DFT results

r2SCAN meta-GGA run on Zr5Pb3Se (P6_3/mcm) finished: logarithmic average phonon frequency ω_log = 13.6 meV, r2SCAN product λ⟨ω²⟩ of EPC constant and mean square phonon frequency = 60 meV²
GGA-PBEsol run on TiMo (Cmmm) finished: logarithmic average phonon frequency ω_log = 18.4 meV, intrinsic London penetration depth = 36 nm, clean-limit coherence length = 61 nm, superconducting gap anisotropy on the Fermi surface = 44 %, electron–phonon coupling constant times mean square phonon energy = 354 meV²